clean TiN (100) facet, (ethylcyclopentadienyl)(pyrrolyl)ruthenium adsorbed on a full inhibitor layer of butanethiol (bound by BuSH → C4H9S* + ½ H2; 5.6 per nm²), less one molecule per cell,, 1.78 nm² supercell, gas pressure 10 Pa by transition-state theory on optB88-vdW//r2SCAN+rVV10 (remark: not checked against measurements; the reference layer relaxed to a lower form; with estimated vibrations) -> log₁₀ of the equilibrium fractional surface coverage of the undissociated molecule at 250 °C, reactions excluded -7.9
OH-terminated amorphous SiO2 (4.1 OH nm⁻²), reaction O-H* + Ru(tmm)(CO)3 → O-Ru(CO)3(tmm·H)* (Ru(tmm)(CO)3 = tricarbonyl(trimethylenemethane)ruthenium) at a full inhibitor layer of (dimethylamino)dimethyl(3,3,3-trifluoropropyl)silane (bound by SiMe2(C2H4CF3)(NMe2) + H* → SiC5H10F3* + C2H7N; 2.1 per nm²), less one molecule per cell,, 1.45 nm² supercell, gas pressure 10 Pa by transition-state theory on HSE06-D3(BJ)//r2SCAN+rVV10 (remark: not checked against measurements; one patch of a glass that a learned potential made; the slab has a lower form; with estimated vibrations) -> Arrhenius activation energy at 250 °C, relative to the adsorbed state 1.36 eV, log10[k(250 °C)/s⁻¹] for the adsorbed precursor state reacting -1.0, log10(k_rev/s⁻¹) at 250 °C 1.6, log10 of the forward rate per site in s⁻¹ at 250 °C, ignoring the reverse reaction -8.2
HfO2 (amorphous, bare surface), reaction Mo(PhEt)2 → Mo(PhEt)* + PhEt (Mo(PhEt)2 = bis(ethylbenzene)molybdenum), slab cell with a surface area of 1.19 nm² by r2SCAN+rVV10 (remark: this method missed its lab check on barriers; a higher saddle may lie on the way; a lower path may exist; an unconfirmed saddle; one patch of a glass that a learned potential made) -> transition-state energy relative to the separated reactants 0.11 eV
bare (110) face of tungsten, reaction MoCl5 → MoCl4* + Cl* at a full inhibitor layer of phenol (bound by phenol → C6H5O* + ½ H2; 2.7 per nm²), slab cell with a surface area of 1.48 nm² by rev-vdW-DF2//r2SCAN+rVV10 (remark: not checked against measurements; a higher saddle may lie on the way; the inhibitors move aside, over an unknown barrier) -> transition-state energy relative to the separated reactants -0.41 eV, activation barrier relative to the adsorbed state 1.25 eV, transition-state destabilization by the inhibitor (positive if raised), inhibited minus uninhibited surface at their respective best sites 5.73 eV